First-principles data

compound  space group  theory  average Bader charge of Ca [e]  average Bader charge of Pd [e]  average Bader charge of Au [e]
Ca6Pd3Au  P21/m  DFT (r2SCAN)  1.28  -1.95  -1.84